Simulation summary

With RPBE ΔSCF on r2SCAN+rVV10 geometries, we obtain for a surface Mo atom (bonded to 2 O and 10 Mo, and to O of the adsorbate; 1.1 Å below the adsorbate-free surface's top heavy atom) beside intact adsorbed W(CO)6 on Mo(110), with half a layer of O in threefold hollows (2×1) (coverage 0.89 per nm²) (remark: its lab check passed, but had no case like this; at best metastable, as a reacted form is lower) a core-level Mo 3d5/2 binding energy (from the Fermi level, calibrated to one measured line) of 228.25 eV and a core-level Mo 3d5/2 binding-energy shift (relative to the substrate's own line) of 0.35 eV.